Simulation summary

[ωB97M-V//ωB97X-D3(BJ)] the gas-phase dissociative electron attachment e⁻ + MoF(OH) → Mo(OH)⁻ + F (remark: not checked against measurements): 0 K thermochemical limit for the reaction = 4.67 eV
[r²SCAN-D4//ωB97X-D3(BJ)] gas-phase dissociative electron attachment e⁻ + MoO2(NEtMe) → MoO(NEtMe) + O⁻ (remark: not checked against measurements): 0 K thermochemical limit for the reaction = 5.31 eV
[CCSD(T)//ωB97X-D3(BJ)] the gas-phase ion-pair formation e⁻ + PhEt → Ph⁻ + C2H5⁺ + e⁻, parent molecule: ethylbenzene (remark: not checked against measurements): 0 K thermochemical limit for the reaction = 11.32 eV
[r²SCAN-D4//ωB97X-D3(BJ)] dissociative ionization of gaseous SbO(OH) by electron impact to give SbO + OH⁺ + 2 e⁻ (remark: not checked against measurements): 0 K thermochemical limit for the reaction = 16.63 eV
[PBE0-D3(BJ)//ωB97X-D3(BJ)] gas-phase ion-pair formation e⁻ + Cu(acac)(CO) → Cu(CO)⁺ + acac⁻ + e⁻, acac: acetylacetonato (remark: not checked against measurements): 0 K thermochemical limit for the reaction = 8.39 eV
[CCSD(T)//ωB97X-D3(BJ)] gas-phase electron-impact dissociative ionization CClBrI2 + e⁻ → I⁺ + CClBrI + 2e⁻: 0 K thermochemical limit for the reaction = 11.87 eV
[CCSD(T)//ωB97X-D3(BJ)] electron-impact fragmentation of CoCl2(NH2) gas into the anion CoCl2⁻ and the cation NH2⁺ (remark: not checked against measurements): 0 K thermochemical limit for the reaction = 10.08 eV
[PBE0-D3(BJ)//ωB97X-D3(BJ)] dissociative ionization of gaseous RhF(OH) by electron impact to give RhF + OH⁺ + 2 e⁻ (remark: not checked against measurements): 0 K thermochemical limit for the reaction = 16.38 eV
[B2GP-PLYP-D3(BJ)//ωB97X-D3(BJ)] gas-phase dissociative electron attachment e⁻ + SiMe2(NCO) → SiMe(NCO) + CH3⁻ (remark: not checked against measurements): 0 K thermochemical limit for the reaction = 2.47 eV
[CCSD(T)//ωB97X-D3(BJ)] e + AlFBr2 → F + AlBr2+ + 2e (dissociative ionization, gas phase) (remark: not checked against measurements): 0 K thermochemical limit for the reaction = 14.15 eV
[r²SCAN-D4//ωB97X-D3(BJ)] gas-phase dissociative electron attachment e⁻ + MoMeF4 → MoF4⁻ + CH3 (remark: not checked against measurements): 0 K thermochemical limit for the reaction = -0.29 eV
[PBE0-D3(BJ)//ωB97X-D3(BJ)] dissociative electron ionisation of isolated C5F12 to CF3CF2CFCF2CF3⁺ + F + 2e⁻ (cation rearranged), parent molecule: perfluoropentane: 0 K thermochemical limit for the reaction = 14.01 eV